Computed values

A Ga atom (bonded to 4 O; 3.40 Å from the defect) at an O vacancy holding one H (charge +1; as H on metal; the missing O was bonded to 1 In and 3 Zn; nearest metals Zn at 1.9 Å, Zn at 2.3 Å, In at 2.6 Å, Zn at 2.9 Å and Ga at 3.2 Å) in InGaZnO4 quenched into the amorphous state at 270 K ps⁻¹ was studied in LAK on r²SCAN geometries (remark: such values missed their lab check; a learned potential made the glass; includes a lasting rearrangement of the glass), where its C_Q (e²qQ/h) of ⁷¹Ga equals 32.0 MHz.